Calculated properties

Compound & Symmetry & Case & Functional & Remark & Result \\
\hline
AlTa₂C & P6₃/mmc & Mo interstitial (Moᵢ) & RPBE on r2SCAN geometries & not checked against measurements & E_sol(Mo) vs. bulk Mo 2.67 eV \\
Ti₂CN & I4₁/amd & B bound to the N vacancy, B next to 6 Ti, one C atom moved from its own site to a site of N, including the vacancy's formation, B taken from B2H6 with release of H2, removed N referred to the pure element & DFT-r2SCAN & not checked against measurements & dissolution energy neglecting zero-point vibrations 3.04 eV; E_sol (with ZPE) 2.72 eV \\
HfN & Fm-3m & C trapped at a vacancy of Hf, C next to 1 N, host N displaced off the lattice sites, including the vacancy's formation, C taken from diamond, removed Hf referred to the pure element & RPBE on rescaled r2SCAN geometries & not checked against measurements & dissolution energy neglecting zero-point vibrations 4.30 eV \\
MoN & Pnma & Br bound to the Mo vacancy, Br next to 5 Mo and 6 N, host N displaced off the lattice sites, including the vacancy's formation, Br taken from Br2 gas, removed Mo referred to the pure element & PBEsol on rescaled r2SCAN geometries & not checked against measurements; the defect's cell may have distorted, which slightly raises its energy; the small cell strains the trapped impurity, raising its energy & dissolution energy neglecting zero-point vibrations 6.70 eV; dissolution energy with r2SCAN zero-point correction 6.73 eV \\
W & Im3̄m & Ca on a lattice site (Ca_W) & DFT-r2SCAN & not checked against measurements & E_sol(Ca) vs. bulk Ca 3.56 eV \\
V₂N & P3̄1m & C bound to the N vacancy, the lowest of the inequivalent N sites, C next to 6 V, including the vacancy's formation, C taken from diamond, removed N referred to the pure element & DFT-r2SCAN & not checked against measurements & dissolution energy neglecting zero-point vibrations 1.31 eV \\
Al₃Ti & I4/mmm & K-for-Al substitution (K_Al), the lowest of the inequivalent sites & optB86b-vdW on r2SCAN geometries & not checked against measurements & dissolution energy of K with elemental bulk K and Al as reference states 4.49 eV \\
VN & P6̄m2 & Rh-for-vanadium substitution (Rh_V) & PBEsol on r2SCAN geometries & not checked against measurements & dissolution energy of Rh with elemental bulk Rh and V as reference states 4.51 eV \\
TaN & P6̄2m & I bound to the Ta vacancy, the lowest of the inequivalent Ta sites, I next to 3 N and 1 Ta, including the vacancy's formation, I taken from HI with release of H2, removed Ta referred to the pure element & r2SCAN+rVV10 on rescaled r2SCAN geometries & not checked against measurements & dissolution energy neglecting zero-point vibrations 8.14 eV; dissolution energy with r2SCAN zero-point correction 8.16 eV \\
indium interstitial in amorphous LaAlO₃ & - & charge +2, Fermi level at mid-gap, mean over cells' lowest sites & DD-PBE0 on r2SCAN geometries & not checked against measurements; a learned potential made the glass & formation energy with μ_In set to the energy of an isolated In atom -0.99 eV \\
Al₂Au & Fm3̄m & Mo-for-Al substitution (Mo_Al) & PBEsol on r2SCAN geometries & not checked against measurements; a moment differs between the k-meshes; may not be converged with the cell's size & dissolution energy of Mo with elemental bulk Mo and Al as reference states 2.73 eV \\
zinc interstitial in amorphous Zn₂SiO₄ & - & charge 0, mean over cells' lowest sites & DFT-r2SCAN & not checked against measurements; a learned potential made the glass; charge or spin leaves the guest in some cells & incorporation energy with respect to bulk Zn 0.45 eV; formation energy with μ_Zn set to the energy of an isolated Zn atom -1.02 eV \\
Pd & Fm3̄m & F interstitial (Fᵢ), most stable site, F next to 4 Pd, F taken from HF with release of H2 & DFT-r2SCAN & not checked against measurements; run without spin, though r2SCAN would give the crystal moments & dissolution energy neglecting zero-point vibrations 3.77 eV; E_sol (with ZPE) 3.72 eV \\
TiC & Fm-3m & Y on Ti's site, rich limits set by the pure elements or spontaneous vacancies, ignoring other compounds & RPBE on r2SCAN geometries & not checked against measurements & defect formation energy of dissolved Y, Ti-rich chemical potentials, bulk Y reference 1.96 eV; defect formation energy of dissolved Y, C-rich chemical potentials, bulk Y reference 1.46 eV \\
amorphous Nb2O5 & - & one N2 molecule, at one cell's lowest site, centred 2.77 Å from the nearest atom of the undisturbed glass, closest contact N to Nb 2.60 Å & r2SCAN+rVV10 & not checked against measurements; a learned potential made the glass & binding energy of the dissolved species in the host (free gas as zero, negative if bound) -0.42 eV; zero-point energy correction to the solution energy 0.05 eV \\
Al₃Nb & I4/mmm & Ni-for-Al substitution (Ni_Al), the lowest of the inequivalent sites, rich limits set by the pure elements or spontaneous vacancies, ignoring other compounds & DFT-r2SCAN & not checked against measurements & defect formation energy of dissolved Ni, Nb-rich chemical potentials, bulk Ni reference -0.03 eV; defect formation energy of dissolved Ni, Al-rich chemical potentials, bulk Ni reference 0.61 eV \\
AlTiN₂ & I4₁/amd & B interstitial (Bᵢ), most stable site, B next to 3 N and 1 Al, B taken from α-rhombohedral B & r2SCAN+rVV10 on rescaled r2SCAN geometries & not checked against measurements & dissolution energy neglecting zero-point vibrations 5.87 eV \\
amorphous La2Si2O7 & - & one Ne atom, at one cell's lowest site, centred 2.39 Å from the nearest atom of the undisturbed glass, closest contact Ne to O 2.57 Å & r2SCAN on r2SCAN+rVV10 geometries & not checked against measurements; a learned potential made the glass & binding energy of the dissolved species in the host (free gas as zero, negative if bound) 0.26 eV \\
extra W atom in OSG (SiCOH) in which one quarter of the bridges are CH₂ & - & charge +1, Fermi level at mid-gap, mean over cells' lowest sites & DFT-r2SCAN & not checked against measurements; the glass is a bond-switching model & incorporation energy with respect to bulk W 5.68 eV; formation energy with μ_W set to the energy of an isolated W atom -2.25 eV \\
MoC & P-6m2 & Ag on Mo's site & DFT-r2SCAN & not checked against measurements & dissolution energy of Ag with elemental bulk Ag and Mo as reference states 5.25 eV \\
lanthanum interstitial in amorphous Si₄O₅N₂ & - & charge +3, Fermi level at mid-gap, mean over cells' lowest sites & HSE06 on r2SCAN geometries & not checked against measurements; a learned potential made the glass & formation energy with μ_La set to the energy of an isolated La atom -4.16 eV \\
Ta₅N₆ & P6₃/mcm & O bound to the Ta vacancy, the lowest of the inequivalent Ta sites, O next to 2 Ta and 4 N, including the vacancy's formation, O taken from O2 gas, removed Ta referred to the pure element & r2SCAN+rVV10 on rescaled r2SCAN geometries & not checked against measurements; the real crystal is probably full of vacancies, unlike this ideal one; a site further from the vacancy may bind it more & dissolution energy neglecting zero-point vibrations 0.79 eV; dissolution energy with r2SCAN zero-point correction 0.85 eV \\
Al₃Ru₂ & I4/mmm & Ga-for-Ru substitution (Ga_Ru), rich limits set by the pure elements or spontaneous vacancies, ignoring other compounds & DFT-r2SCAN & not checked against measurements & defect formation energy of dissolved Ga, Ru-rich chemical potentials, bulk Ga reference 1.81 eV; defect formation energy of dissolved Ga, Al-rich chemical potentials, bulk Ga reference -0.11 eV \\
ZrC & Fm3̄m & F bound to the C vacancy, F next to 6 Zr, including the vacancy's formation, F taken from HF with release of H2, removed C referred to the pure element & DFT-r2SCAN & not checked against measurements & dissolution energy neglecting zero-point vibrations -1.20 eV; E_sol (with ZPE) -1.27 eV \\